Simulation summary

| Compound | Symmetry | Functional | ⟨d⟩ from the As site to its 6 NNs [angstrom] |
|---|---|---|---|
| As4SSeTe4 | #10 | r²SCAN+D3(BJ) | 2.782 |
| AsBrSe | #11 | HSE06+D3 | 2.723 |
| As4Se4Br3Cl | Cm | r²SCAN+D3(BJ) | 2.699 |